[PET-MAD-S 1.6 (machine-learned potential)] PtPdGeSi(001) slab [No. 11], 12.2 Å film: surface energy = 1.09 J m⁻²
[SevenNet-0 (machine-learned potential)] HfWC(11-20) slab [No. 156], 4.6 Å film: surface energy = 2.69 J m⁻²
[MEAM (force field)] Mn2Fe2Co(010) slab [No. 8], 3.6 Å film: surface energy = 1.98 J m⁻²
[PBE+D3(BJ)] AlInO3(11-20) slab [No. 161], 5.2 Å film (remark: doubtful: it includes the strain energy of another functional's geometry): surface energy = 1.45 J m⁻²
[r2SCAN meta-GGA] cobalt monoboride(001) slab [No. 62], 7.8 Å film: surface energy = 3.34 J m⁻²
[DFT-LDA] FeB-type titanium monosilicide(001) slab [No. 62], 10.0 Å film (remark: doubtful: it includes the strain energy of another functional's geometry): surface energy = 2.84 J m⁻²
[DFT (PBEsol)] Ti3TaNi2Al6(100) slab [No. 10], 6.7 Å film: surface energy = 1.79 J m⁻²
[DFT (PBE)] chalcopyrite copper aluminium disulphide(110) slab, 5.7 Å film: surface energy = 0.46 J m⁻²
[WC] SrSi2 [P4332], (001) surface, 9.7 Å film (remark: doubtful: it includes the strain energy of another functional's geometry): surface energy = 0.95 J m⁻²
[MACE-MPA-0 (machine-learned potential)] WMo2 [Fmmm], (001) surface, 20.0 Å film: surface energy = 2.87 J m⁻²
[PET-OMat-S (machine-learned potential)] CoPtCu5(010) slab [No. 8], 6.5 Å film: surface energy = 1.74 J m⁻²
[SevenNet-0+D3(BJ) (machine-learned potential)] CsI [Fm-3m], (001) surface, 3.8 Å film: surface energy = 0.12 J m⁻²